{"compound": "hexagonal HfZrSbAs", "space_group": "P6₃mc", "method": "DFT-r2SCAN", "density [g/cm³]": 8.787, "mean distance to the nearest neighbour [Å]": 2.735}